Computed values

crystal  space group  system  method  remark  result
CaMgSi2O6 (amorphous)  -  one He atom, at one cell's lowest site, centred 2.9 Å from the nearest atom of the undisturbed glass, closest contact He to O 2.91 Å  r2SCAN on r2SCAN+rVV10 geometries  not checked against measurements; a learned potential made the glass  solution energy (from the free gas, negative if bound) 0.00 eV
the reaction Si3H8* + F* → SiH3SiH2SiH2* + HF* on Si-terminated HfSi(210) (axes b < c < a)  -  -  rev-vdW-DF2  this method missed its lab check; an adsorbate has partly split; the barrier may be too low, as DFT didn't follow the whole path  activation barrier from the separately adsorbed reactants 1.91 eV
Ru diffusion along the Σ7 (321)[-111] symmetric tilt grain boundary in fcc Ir  -  -  GGA-PBEsol  the same calculation in r2SCAN missed its lab check; not relaxed in its magnetic state  segregation energy from its most stable site in bulk Ir (negative if bound) -0.03 eV
alpha-cristobalite SiO2 (101) surface carrying 4.9 × 10¹⁴ single silanols/cm²  -  band of the O-H stretch of weakly hydrogen-bonded OH bonded to Si (the higher in wavenumber of 2 such; 2 modes per cell) at the reacting site before the step O-H* + SiMe3(NMe2) → O-SiMe3* + HNMe2, 1.6 nm² cell  GGA-PBEsol  such values missed their lab check in r2SCAN+rVV10  harmonic wavenumber (intensity-weighted mean) 3589 cm-1
diffusion of the pair of substitutional S and a vacancy on Si sites along the coincidence interface of tetragonal MoSi2(110) with Ti-terminated TiN(111)  -  matched at 4:9 surface cells, rotated by 0.1°, TiN strained by 0.9% and 0.6%  RPBE  the same calculation in r2SCAN missed its lab check; an idealized interface  segregation energy from the same defect in bulk MoSi2 (negative if bound) -1.78 eV
monoclinic HfO2  P21/c, monoclinic  magnesium–copper complex (Mg_Hf–Cu_i), charge -3, atom: Mg with 7 O at 2.08 to 2.55 Å and 1 Cu at 2.53 Å, part of the defect  HSE06 ΔSCF on r2SCAN geometries  such values missed their lab check, which had only other elements; the frozen core may make Mg's shifts 10 to 20% too large  core-level Mg 2p binding-energy shift (relative to Mg on Hf's site at charge -2) -0.01 eV
Y_Mo–V_Se complex in free-standing monolayer 2H-MoSe2  -  -  HSE  the spin is unsure; may be a broken-symmetry spin state; such sites, shapes and spins missed their lab check  net spin moment (charge +1) 0.0 μB
zincite (ZnO)  -  lithium–vacancy complex (Li_Zn–V_Zn), charge -1, spin 1, about C1 symmetry, nucleus: Zn with 4 O at 1.95 to 1.97 Å, 1.97 Å from the atom with the most spin, the lower in isotropic coupling's size of 2 such  DD-PBE0 on HSE06 geometries  -  quadrupole coupling eQVzz/h of ⁶⁷Zn 8.74 MHz; net spin on the atom (in its Voronoi cell) 0.008 electrons